DFT results

Crystal & Space group & System & Method & Computed bandgap energy [eV] \\
\hline
TiCrNiAl & F-43m & -2.4% uniaxial strain along [001] & GGA-PBEsol & 0.0 \\